DFT results

[r²SCAN] V4HO3 (Pm-3m, #221): volume = 9 A^3/atom